cubic diamond (carbon), C self-interstitial (C_i), q = -1, symmetry D2, approximately D2d; RPBE at r2SCAN's lattice; d_min(C–C) at the defect 1.298 angstrom
4H-silicon carbide [No. 186], C–Mg defect pair (CSi–MgSi), polytype 4H, total charge Q = +1, local symmetry Cs; r²SCAN (remark: the ground state's spin is unsure); d_min(C–C) at the defect 1.427 angstrom; total spin moment m_spin 3 μB